First-principles data

ZrSi₂ in No. 63, diffusion of interstitial Cl, at rest Cl takes a site of Si and pushes that atom out, in the fastest direction, along [100]; PBEsol + harmonic transition-state theory on rescaled r2SCAN geometries and vibrations (remark: not checked against measurements; one saddle of the network is mostly a move of host atoms, with an assumed prefactor; most of the impurity would be trapped at vacancies, so a measured diffusivity would be lower; reaching this path from the most stable site may cost more); log₁₀ D (D in m²/s) at 100 °C -23.0; log₁₀ D (D in m²/s) at 400 °C -15.9; log₁₀ D (D in m²/s) at 800 °C -12.6; activation energy for diffusion from the Arrhenius slope at 400 °C 1.18 eV; log₁₀ of the diffusivity prefactor in m²/s at 400 °C -7.0
bare Co(0001), surface Co atom (bonded to 9 Co, and to Sn of the adsorbate; level with the adsorbate-free surface's top heavy atom; one of 2 alike) beside reacted SnCl4 (split into Sn (on Co) and 4 × Cl (on Co)), coverage 1.19 per nm²; r2SCAN on r2SCAN+rVV10 geometries (remark: other products may be lower); ground-state Bader charge of Co -0.14 e; final-state Bader charge of Co, including the core-hole charge -0.22 e; ground-state spin moment on the cobalt atom 1.71 μB; spin moment on the cobalt atom in the core-hole final state 0.41 μB
tin-doped InAlP₂ (P-4m2) containing 6.8×10²⁰ cm⁻³ of substitutional Sn_Al (6.25% of that sublattice), ordered alloy, periodic array of neutral dopants, at the undoped r2SCAN lattice, no spin-orbit coupling; LAK on r2SCAN geometries (remark: not checked against measurements; other states lie between the host-like edges); calculated bandgap shift upon doping, measured between the host-like band edges -0.010 eV
ordered Hf₀.₅Zr₀.₅O₂ in No. 7, defect pair of substitutional Sc on the Hf site and substitutional Si on the Hf site (Sc_Hf–Si_Hf), polar orthorhombic phase, Hf and Zr in alternate (001) planes, charge -1; r2SCAN (remark: such values missed their lab check); initial-state ΔBE(O 1s) vs. defect-free crystal (single atom at r = 1.4 Å from defect center) -0.04 eV; initial-state ΔBE(O 1s) vs. defect-free crystal (single atom at r = 1.5 Å from defect center) -0.79 eV; initial-state ΔBE(O 1s) vs. defect-free crystal (single atom at r = 2.3 Å from defect center) 0.39 eV; initial-state ΔBE(O 1s) vs. defect-free crystal (single atom at r = 2.4 Å from defect center) -0.28 eV; initial-state ΔBE(O 1s) vs. defect-free crystal (single atom at r = 2.6 Å from defect center) 0.40 eV; initial-state ΔBE(O 1s) vs. defect-free crystal (single atom at r = 2.8 Å from defect center) -0.22 eV